Crystal	System	Theory	Remark	Result
O_i point defect near the interface of a-HfO2 on a-InGaZn4O7	5.1 Å into the amorphous InGaZn4O7 from interface 2, bonded to 2 Ga + 2 Zn at charge 0, bonded to 2 Ga + 2 Zn at charge -2	HISS	one site in one model; the defect moves or rebonds away from this site; the same calculation in HSE06 missed its lab check	thermodynamic charge-state transition energy (0/-2) measured from the valence band top of amorphous InGaZn4O7 2.28 eV
B_i point defect near the interface of a-Al2O3 on a-InGaZn4O7	1.2 Å into the amorphous InGaZn4O7 from interface 1, bonded to 3 O at charge +3, bonded to 3 O at charge +1	HISS	one site in one model; one charge is only metastable; not converged with the cell's size; its depth differs with its charge; the same calculation in HSE06 missed its lab check	thermodynamic charge-state transition energy (+3/+2) measured from the valence band top of amorphous InGaZn4O7 5.64 eV